Computed values

formula, space group, case, method, remark, result
surface reaction SiBr2Cl(a) → SiBr2(a) + Cl(a) on the Si termination of TiSi(210) (unit cell axes b < c < a), -, -, harmonic transition-state theory on RPBE//rev-vdW-DF2, -, "log10 of the forward rate constant in s⁻¹ (200 °C) 10.7; log10 of the forward rate constant in s⁻¹ (300 °C) 11.0; log10 of the forward rate constant in s⁻¹ (400 °C) 11.3; log10 of the backward rate constant in s⁻¹ (300 °C, per site at unit coverages) 9.9"
gas-phase reaction Hf(CH3O)3Cp + C6H5OH → Hf(OC6H5)(CH3O)3 + CpH, -, "second reactant: a molecular model of a phenolic hydroxyl; surface modeled: an oxidised carbon mask, or a resist", ωB97X-D3(BJ), -, Hf-C distance (reacting bond in the first reactant) 2.51 Å; Hf-C Mayer bond order (reacting bond in the first reactant) 1.56; Hirshfeld charge on the Hf in the first reactant 0.73 e; H-O distance (reacting bond in the second reactant) 0.96 Å; H-O Mayer bond order (reacting bond in the second reactant) 0.96
fluorine-assisted abstraction BH3* + F* → BH2* + HF* on Mo(110) precovered with 7.1 F per nm², -, 1.12 nm² cell, harmonic transition-state theory on rev-vdW-DF2, "this method missed its lab check on clean surfaces' barriers; the layer rearranges into a higher form than its reference, and a lower one may exist; an adsorbed state may be short-lived", "log10 of the backward rate constant in s⁻¹ (300 °C, per site at unit coverages) 10.7"
pristine ruthenium (0001) substrate, -, "surface Ru atom (bonded to 9 Ru, and to N of the adsorbate; 0.1 Å above the adsorbate-free surface's top heavy atom; one of 3 alike) beside the adsorbed product of the step NMe2* → NMe* + CH3* (earlier: NMe2 is adsorbed alone), coverage 0.99 per nm²", r²SCAN+rVV10, the product may have lower forms, shortest bond length Ru-Ru 2.59 Å; longest bond length Ru-Ru 2.84 Å; bond length Ru-N (to the adsorbate) 2.01 Å
diamond cubic Si, Fd-3m, "Sc substitutional (Sc_Si), net spin 1 μB at charge 0 and 0 μB at charge -1", HSE06 + one-dimensional multiphonon theory, "from an extrapolated curve; near or past the s-wave limit, so it only shows fast capture; such values missed their lab check badly, and real capture can be far faster", direct multiphonon capture cross-section at 300 K (hole capture at charge -1) 1.2e-13 cm²; direct multiphonon capture cross-section at 150 K (hole capture at charge -1) 1.8e-13 cm²; direct multiphonon capture cross-section at 450 K (hole capture at charge -1) 8.2e-14 cm²; direct multiphonon capture coefficient at 300 K (hole capture at charge -1) 1.8e-06 cm³/s; activation energy of the capture cross-section near 300 K (hole capture at charge -1) -0.02 eV
clean (110) surface of tungsten, -, "bis(ethylcyclopentadienyl)ruthenium adsorbed on a full inhibitor layer of (dimethylamino)trimethylsilane (bound by SiMe3(NMe2) → SiC5H14N* + ½ H2; 2.0 per nm²), 1.48 nm² cell, gas at 10 Pa", transition-state theory on rev-vdW-DF2//r²SCAN+rVV10, not checked against measurements; with estimated vibrations, "log10 of the equilibrium fractional coverage by the intact molecule, ignoring reactions (250 °C) -9.6"
F⁺ fragment ion production via e⁻ + ZnF(NH2) → Zn(NH2) + F⁺ + 2e⁻ in the gas phase, -, -, r²SCAN-D4//ωB97X-D3(BJ), not checked against measurements, thermochemical threshold energy at 0 K 22.86 eV
gaseous SiEt(NMe2)2, -, name: bis(dimethylamido)(ethyl)silicon, binary-encounter-Bethe (BEB) theory on Hartree-Fock orbitals with an ωB97M-V threshold, not checked against measurements, total electron-impact ionization cross section at 8 eV 0.398 Å²; total electron-impact ionization cross section at 10 eV 0.899 Å²; total electron-impact ionization cross section at 12 eV 1.72 Å²; total electron-impact ionization cross section at 15 eV 3.59 Å²; total electron-impact ionization cross section at 20 eV 8.65 Å²; total electron-impact ionization cross section at 30 eV 16.4 Å²
electron ionization of gaseous Si(SiH3)Cl with neutral loss of SiCl to leave SiH3⁺ and 2 free electrons, -, -, B2GP-PLYP-D3(BJ)//ωB97X-D3(BJ), not checked against measurements, thermochemical threshold energy at 0 K 10.40 eV
"(-111) crystal plane of beta-phase ZrF4, as a surface", -, "reaction Zr(hfac)2* + F* + Hhfac(g) → Zr(hfac)3* + HF(g) at a top Zr atom (originally bonded to 6 F), 1.80 nm² cell", ωB97M-V//r²SCAN+rVV10, not checked against measurements; a state may be metastable, reaction energy of the ligand's uptake -0.14 eV
a-In-Zn-O (cation ratio In:Zn = 1:1), -, "O atom (bonded to 3 In; 3.44 Å from the defect) at an O vacancy (charge +2; the missing O was bonded to 3 In and 1 Zn; nearest metals Zn at 2.1 Å, In at 2.2 Å, In at 2.5 Å, In at 2.7 Å and Zn at 3.4 Å)", r²SCAN, "not checked against measurements; a learned potential made the glass; without the cell's charged background, about 0.2 eV higher per unit of positive charge; with the core hole its sign may differ", initial-state O 1s binding-energy shift (relative to its element's mean in the defect-free film) 0.04 eV; initial-state O 1s binding-energy shift (relative to the same atom without the defect) 0.48 eV
"RuAl(110) surface carrying 1.0 adsorbed nitrogen atoms per nm², with no adsorbates beforehand", -, 1.00 nm² cell, RPBE//r²SCAN+rVV10, r2SCAN+rVV10 missed its lab check on level shifts; r2SCAN+rVV10's magnetism here may be an artefact, work function 4.70 eV; change in work function from the unmodified surface 0.12 eV
the gas-phase ligand exchange TiI4 + BCl3 → TiClI3 + BCl2I, -, -, ωB97M-V//ωB97X-D3(BJ), not checked against measurements, reaction enthalpy at 298 K 16.3 kJ/mol; Gibbs energy of reaction at 100 °C and 1 bar 5.6 kJ/mol; Gibbs energy of reaction at 200 °C and 1 bar 2.4 kJ/mol; Gibbs energy of reaction at 300 °C and 1 bar -0.9 kJ/mol; Gibbs energy of reaction at 400 °C and 1 bar -4.3 kJ/mol
amorphous In-Zn oxide (In:Zn = 1:3), -, "Zn atom (bonded to 4 O; 3.18 Å from the defect) at interstitial H (charge -1; as H on metal; nearest metals Zn at 1.6 Å, Zn at 1.9 Å, In at 2.7 Å, Zn at 2.9 Å and Zn at 2.9 Å)", r²SCAN, such values missed their lab check; a learned potential made the glass; usually not the lowest form at this charge; includes a lasting rearrangement of the glass, quadrupole coupling C_Q of ⁶⁷Zn 19.7 MHz; field-gradient asymmetry η 0.21
a-SiO2 with OH:Si = 1:6 (Si36O75H6 cell), -, "reaction Si-OH + H2O → Si-OH + H2O of one molecule with one Si-OH bond, at one 1.62 Å bond picked as typical, with the attacked Si bonded to 4 O, and the leaving O to 1 H and 1 Si at an angle of 118° to the bond", r²SCAN on r²SCAN+rVV10 geometries, "barely checked against measurements; the glass is a bond-switching model; probably about 0.2 eV too low, to judge by coupled cluster on molecules; the highest of 2 saddles", transition-state energy (relative to the free gas and the empty glass) 1.10 eV; activation barrier (from the molecule's lowest state beside the bond) 1.47 eV
amorphous Al2O3 with 7.2 OH per nm², -, "H2 adsorbed on a full inhibitor layer of acetic acid (bound by AcOH + OH* → C2H3O2* + H2O; 5.4 per nm²), 1.11 nm² cell", transition-state theory on r²SCAN+rVV10, this method missed its lab check on layers' densities and losses; one patch of a glass that a learned potential made; the reference surface relaxed to a lower form; the slab has a lower form, log10 of the rate constant of molecular desorption in s⁻¹ (350 °C) 13.0; log10 of the rate constant of molecular desorption in s⁻¹ (450 °C) 13.0
gas-phase electron-impact dissociative ionization e + GaH2(AsH3) → GaH(AsH3)⁺ + H + 2e, -, -, CCSD(T)//ωB97X-D3(BJ), not checked against measurements, thermochemical threshold energy at 0 K 9.29 eV
the gas-phase reaction AlH2(OtBu) → AlH + tBuOH, -, -, CCSD(T)//PBE0-D3(BJ), not checked against measurements, activation enthalpy at 298 K (one step) 292.7 kJ/mol
4H-SiC, -, "substitutional Na on the Si site (Na_Si), on the 2a site with 4 C neighbours at a mean 1.88 Å", r²SCAN with HSE06 band edges, a further charge may be stable, highest stable charge 1 e; lowest stable charge -3 e
wurtzite BeO, P63mc, "Mo on Be's site, in the growth that favours it most, with chemical potentials relative to the elements of 0 eV for Mo and -2.78 eV for Be", r²SCAN with HSE06 band edges, not checked against measurements, formation energy with Fermi level at valence band top (charge +1) 1.55 eV; formation energy with Fermi level at valence band top (charge 0) 7.02 eV; formation energy with Fermi level at valence band top (charge -1) 13.89 eV; formation energy with Fermi level at valence band top (charge -2) 22.27 eV; formation energy with Fermi level in mid gap 6.34 eV
amorphous SiO2 with 4.1 OH per nm², -, "Ta atom (bonded to 5 Cl, and to O of the surface) of intact adsorbed TaCl5, coverage 0.69 per nm²", PBEsol ΔSCF on r²SCAN+rVV10 geometries, "its lab check passed, but had no case like this; one small patch, and a learned potential made the glass; the surface is metastable, as it has a lower form; its calibration, in a metal, may not carry over; less sure for a transition metal in a compound", "core-level Ta 4f7/2 binding energy (from the vacuum level of the adsorbate-free surface, calibrated to one measured line) 32.21 eV"
thermal Rh ALD (CpRh(COD) + NH3) on Rh(211), -, "doses: 10 Pa for 2 s then 100 Pa for 10 s, with 5 s purges, cod: 1,5-cyclooctadiene", a mean-field microkinetic model on optB88-vdW//rev-vdW-DF2 (worse than guessing on published processes), "this model missed its lab check; every site acts as a step edge in the model; the precursor already loosens a ligand as it lands; the model has no sink for the precursor's carbon, so any that stays limits growth; near this end, the cycles swing, perhaps falsely, and their mean is taken", lowest temperature of the ALD window (scanned from 50 to 400 °C) 350 °C
amorphous 3:1:2 indium-gallium-zinc oxide, -, "O atom (bonded to 2 In, 1 Ga and 1 Zn; 3.10 Å from the defect) at an O vacancy (charge +2; the missing O was bonded to 1 In and 2 Zn; nearest metals Zn at 2.2 Å, In at 2.6 Å, Zn at 2.9 Å, Zn at 3.2 Å and In at 3.2 Å)", r²SCAN, such values missed their lab check; a learned potential made the glass, quadrupole coupling C_Q of ¹⁷O -1.72 MHz; field-gradient asymmetry η 0.46
aqueous C3H7NO3, -, "singlet, protonated at alcohol O and amine N; ligand, in any protonation state: L-serinate", B3LYP-D4/C-PCM with no outer waters, -, highest harmonic wavenumber 3775 cm-1
dissociative ionization of gaseous OH by electron impact to give O + H⁺ + 2 e⁻, -, -, B2GP-PLYP-D3(BJ)//ωB97X-D3(BJ), not checked against measurements, thermochemical threshold energy at 0 K 17.85 eV
an O vacancy with added 2 H near the interface of amorphous HfO2 on amorphous In2O3, -, 5.4 Å into the amorphous HfO2 from interface 1, HISS, one site in one model; a nearby site is lower; a lower state of another sort isn't counted; a lower structure may be missing; the passivant doesn't stay bonded at the defect; not checked against measurements, passivation reaction energy (negative if exothermic) exchanging atoms with H2 molecules (Fermi level at mid-gap of amorphous In2O3) -4.05 eV
surface dissociation step Ti(NH)F2* + * → TiNF2* + H* on N/Ti-terminated TiN(100), -, -, r²SCAN+rVV10//rev-vdW-DF2, this method puts whole depositions too far uphill, reaction energy (each species adsorbed separately) 0.50 eV
gaseous RhF6, -, name: rhodium hexafluoride, ωB97X-D3(BJ), -, Rh-F distance (center to ligand) 1.812 Å; smallest F-Rh-F angle 90 degrees; largest F-Rh-F angle 180 degrees
pristine (111) facet of Ag, -, "ordered monolayer of the thiol C6H6S (R-SH → RS* + ½ H2, R = phenyl), 3.97 molecules per nm², 2 per cell", rev-vdW-DF2, this kind of calculation missed its lab check; without the metal adatoms that real thiolates bind; such tilts were far too large, mean tilt of the tails from the surface normal 43.5 degrees
am-InGaZnO4, -, "O atom (bonded to 1 Ga and 3 Zn; 3.62 Å from the defect) at interstitial H (charge +1; as a hydroxyl; nearest metals In at 2.4 Å, In at 2.7 Å, Zn at 2.8 Å, Ga at 2.8 Å and In at 2.9 Å)", r²SCAN, "not checked against measurements; a learned potential made the glass; without the cell's charged background, about 0.2 eV higher per unit of positive charge; with the core hole its sign may differ", initial-state O 1s binding-energy shift (relative to its element's mean in the defect-free film) 0.51 eV; initial-state O 1s binding-energy shift (relative to the same atom without the defect) 0.08 eV
CuAu-ordered Ga0.5Al0.5As, P-4m2, "substitutional Pb on the Ga site (Pb_Ga), an ordered alloy, in the growth that favours it most, with chemical potentials relative to the elements of -0.18 eV for Pb and -0.9 eV for Ga", r²SCAN with HSE06 band edges, not checked against measurements, formation energy with Fermi level at valence band top (charge +1) 0.03 eV; formation energy with Fermi level at valence band top (charge 0) 1.29 eV; formation energy with Fermi level at valence band top (charge -1) 2.93 eV; formation energy with Fermi level in mid gap 0.95 eV
AlN(10-10) surface with each top-layer Al capped by one NH2 and each top-layer N by one H, -, "band of the N-H stretch of hydrogen-bonded NH bonded to three Al (one mode per cell) at the reacting site after the step N-H* + HfCl4 → N-HfCl3* + HCl, 0.9 nm² cell", r²SCAN+rVV10, the product may have lower forms, mean length of the stretching bonds 1.039 Å; hydrogen-bond length from H to N 2.09 Å